- Ga$_4$Pd$_3$AuSr$_2$ in P$\bar{4}$m2, No. 115: mBEEF computed E$_{gap}$ 0.00 eV
- Mo$_3$TiSe$_6$Te$_2$ in Cm, No. 8: rev-vdW-DF2 volume 22.1 Å^3/atom
- LuBaTe$_2$H in P4/mmm, No. 123, on the lattice of BaLuTe2F: DD-PBE0 computed E$_{gap}$ 1.59 eV
- C$_4$H$_4$N$_6$S$_2$ in C2/c, No. 15, at 4 GPa: r²SCAN+D3(BJ) (remark: doubtful: two programs disagree under rVV10) m$_e$* 3.43 m₀
- VSTe in I2$_1$2$_1$2$_1$, No. 24: MACE-MPA-0 (machine-learned potential) (remark: without LO-TO splitting) top zone-centre optical mode 394 cm-1
- Ru3PtAl4 in Pmmm: PBEsol+DMFT computed E$_{gap}$ 0.00 eV
- SbOBr in P4/nmm, No. 129: vdW-DF2 volume 22.5 Å^3/atom
- Rh$_8$Ru in I4/mmm, No. 139, +2% biaxial strain in the (001) plane: r2SCAN (remark: doubtful) strain-induced change in total energy 15.12 meV per atom
- Hf3ZrO8 in Amm2, +3% biaxial strain in the (001) plane, other dimensions held: r2SCAN strain-induced change in total energy 37.06 meV per atom, average in-plane stress (tensile positive) 16.69 GPa
- TaRh2Al5 in I4/mmm: PET-OMat-S (machine-learned potential) formation enthalpy -0.64 eV/atom
- ordered CdS$_{0.75}$Se$_{0.25}$ in Pmn2$_1$, No. 31: PET-OMat-S (machine-learned potential) formation enthalpy -0.64 eV/atom
- AlSCl in R3m, No. 160, +0.8% uniaxial strain along [11-20]: rev-vdW-DF2 volume 23.2 Å^3/atom
- Li2MnSnS4 (lithium manganese tin sulfide) in Pc: r2SCAN formation enthalpy -1.11 eV/atom
- Ni$_2$Co$_2$Fe$_3$Mn$_3$ in P4mm, No. 99: MEAM (force field) bulk modulus 174 GPa
- SnIn$_2$Zn$_6$Sc$_6$ in C2/m, No. 12: PBEsol density of states within about 0.4 eV of the Fermi energy 0.803 states/eV per atom
- C3H5I5NNb in Pna21: HSE06+D3(BJ) computed E$_{gap}$ 1.60 eV
- Ga$_5$Co$_4$Rh in P4/mmm, No. 123, +0.5% uniaxial strain along [001]: PBEsol a 2.882 Å, c 14.30 Å, density 9.610 g/cc, avg. NN distance r$_{NN}$ 2.476 Å, minimum first-shell coordination distance d$_{min}$ of Ga 2.460 Å, longest Ga bond length in the first coordination shell 3.146 Å
- Zn$_6$SSe$_2$Te$_3$ in Pm, No. 6, +3% biaxial strain in the (001) plane, other dimensions held: r²SCAN+rVV10 computed min. direct gap 1.329 eV
- hcp Cu in P63/mmc: r2SCAN longitudinal sound velocity v$_l$ (polycrystalline) 5.080 km s⁻¹, shear sound speed (polycrystalline) 2.485 km s⁻¹, Debye temperature derived from elastic moduli 368.3 K [experimental value: Cu (Fm-3m): longitudinal speed of sound = 4700 m/s (mean value), transverse speed of sound = 2.27 km/s (approximate); Cu (phase not stated): Debye temperature = 344 K (1 to 5 K, calorimetric, low-temperature limit)]
- C$_{18}$H$_{10}$Cl$_2$O$_2$S$_2$ in P$\bar{1}$, No. 2, at 2 GPa: TASK (remark: doubtful) m$_h$* (harmonic average over directions) 5.603 m₀
- NiMoTi$_2$ in P4/mmm, No. 123: LDA density of states within about 0.2 eV of the Fermi energy 0.890 states/eV per atom, Fermi velocity averaged over the Fermi surface 2.920 10⁵ m/s
- GeHfO$_3$ in Pm$\bar{3}$m, No. 221, at 3 GPa: TASK m$_e$* 0.32 m₀
- Pt$_3$Mn in P6$_3$/mmc, No. 194: OFR2 density of states within about 0.2 eV of the Fermi energy 0.874 states/eV per atom, spin polarisation in the vicinity of the Fermi level 8.18 %, largest single-site spin moment (m$_{max}$) 3.883 μ_B [experimental value: Pt3Mn (Cu3Au type, Pm-3m): ordered moment = 3.64 μB (for Mn)]
- CdZn$_2$Co$_6$Si$_3$ in Cmmm, No. 65: r2SCAN (remark: doubtful: a missing or small moment may come from starting with too little spin, or none) formation enthalpy -0.19 eV/atom